Calculated properties

formula, space group, case, functional, remark, result
the reaction CH2CH(CH2)N* → CH2CHCH2* + N* on Al-terminated NiAl(100), -, -, rev-vdW-DF2, -, "stretched C-N bond length in the TS geometry (bond breaking) 2.24 angstrom; ν‡ (magnitude of the imaginary frequency, fixed slab) 191 1/cm; Bader charge on the adsorbate in the transition state (net) -2.87 e; ZPE correction to Ea,fwd -0.06 eV"
"In-Ga-Zn oxide (amorphous, 2:3:1 metal atomic ratio)", -, "O atom (bonded to 1 In and 2 Ga; to 2 In and 2 Ga without the defect; 2.19 Å from the defect) at an O vacancy holding two H (charge 0; as two H on metals; the missing O was bonded to 2 In and 2 Ga; nearest metals Ga at 2.2 Å, In at 2.3 Å, In at 2.4 Å, Ga at 2.5 Å and In at 3.4 Å)", r2SCAN meta-GGA, such values missed their lab check; a learned potential made the glass, nuclear quadrupole coupling constant C_Q of ¹⁷O 5.77 MHz; ηQ 0.38
initially clean Nb(110) after adsorption of 3.3 N atoms per nm², -, "reaction 1/2 N2(g) → N(surface), 0.92 nm² slab cell", rev-vdW-DF2//r2SCAN+rVV10, r2SCAN+rVV10 missed its lab check, "coverage-averaged reaction energy, 0 → this coverage -2.82 eV; mean reaction energy between 1.1 nm⁻² and this coverage -2.79 eV"
interstitial H at the interface between SiO₂ and Si₀.₇₅Ge₀.₂₅(110) strained to the Si lattice, -, "in Si₀.₇₅Ge₀.₂₅, 2.2 Å from interface 1, bonds to 2 Si in charge state +1, to 1 Si in charge state -1", HSE06 hybrid DFT, one site in one model; this method missed its lab check, "energy of the +1/0 transition level relative to the valence-band edge of Si₀.₇₅Ge₀.₂₅ 0.34 eV; Ec − E(+1/0), Si₀.₇₅Ge₀.₂₅ 0.55 eV; E(+1/0) − EV, with EV of amorphous SiO₂ 4.15 eV; (+1/0) charge transition level below the CBM of amorphous SiO₂ 3.32 eV; energy of the 0/-1 transition level relative to the valence-band edge of Si₀.₇₅Ge₀.₂₅ 0.67 eV; Ec − E(0/-1), Si₀.₇₅Ge₀.₂₅ 0.23 eV"
electron-induced loss of a singly charged fluorine cation from gas-phase TaF₅(OH₂) leaving neutral TaF₄(OH₂) and 2 free electrons, -, -, CCSD(T)//ωB97X-D3(BJ), not checked against measurements, minimum energy thermochemically required for the reaction at 0 K 23.62 eV
"Cl-covered Si(001)-(2×1) with rebonded SB step edges, apart from the reacting sites", -, "reaction H* + H* → H2(g) (recombinative desorption) at two neighbouring rebonded atoms at a step's foot (Si-H and Ge-H), in-plane supercell area 4.73 nm²", RPBE//r2SCAN+rVV10, r2SCAN+rVV10 missed its lab check on barriers, "energy barrier 1.74 eV; reverse barrier from the adsorbed products 0.00 eV; max(Ej − Ei) over all states i and later states j of the reaction path, including the desorbed state 1.74 eV"
an O vacancy near the interface of amorphous HfO2 on monolayer MoS2, -, "3.0 Å into the amorphous HfO2 from interface 2, at a site bonded to 4 Hf", HSE06+D3(BJ), one site in one model; one charge is only metastable; this method missed its lab check, vertical level for charge 0 → +1 above the VBM of monolayer MoS₂ 1.83 eV; Franck-Condon shift in the final state of the 0 → +1 charge transition 0.98 eV; configuration coordinate displacement ΔQ for the +1/0 transition 3.7 amu^½ Å
"the aqueous conversion of [TiCl(OH)3(H2O)2]⁻ (distorted octahedral, doublet) to [TiCl(OH)3(H2O)]⁻ (trigonal bipyramidal, doublet)", -, balanced by liquid water, LC-ωPBE-D3(BJ)/SMD//B3LYP-D4 with no outer waters, not checked against measurements, ΔG° at 25 °C -16.3 kJ/mol
"hydroxylated monoclinic HfO2(-111), with 2.3 terminal OH and 2.3 bridging OH per nm²", -, "band of the O-H stretch of hydrogen-bonded OH bonded to two Hf (the lower in wavenumber of 2 such; one mode per cell) at the reacting site after the step O-H* + MoF6 → O-MoF5* + HF, 1.3 nm² cell", rev-vdW-DF2, "such values missed their lab check in r2SCAN+rVV10; other bonds also changed, which the equation doesn't show; the product may have lower forms", wave number (harmonic) 3005 1/cm
TiAlN2, I41/amd, "Cl trapped at a vacancy of Al, Cl next to 6 N and 3 Ti and 1 Al, one Ti atom moved from its own site to a site of Al", r2SCAN meta-GGA, -, q_Bader(Cl) -0.50 e; chlorine atomic volume V from Bader partitioning 13.6 Å3
"N_3≡Ge configuration, Ge substituting for the dangling-bond Ga, near the interface of SiO₂ on the polar Al₀.₂₅Ga₀.₇₅N faces", -, "Al₀.₂₅Ga₀.₇₅N side of interface 1 with SiO₂ (Al₀.₂₅Ga₀.₇₅N(0001), metal polarity), distance 0.6 Å", HSE06 hybrid DFT, one site in one model; one charge is only metastable; the defect moves or rebonds away from this site; the carrier is trapped on other atoms nearby; this method missed its lab check, energy of the -1/-2 transition level relative to the valence-band edge of Al₀.₂₅Ga₀.₇₅N 4.32 eV
"Mo(CO)6 adsorbed on Si(111), with one Cl on each top Si atom", -, "coverage 0.87 per nm², intact", rev-vdW-DF2//r2SCAN+rVV10, not checked against measurements, adsorption energy (negative if bound) -0.28 eV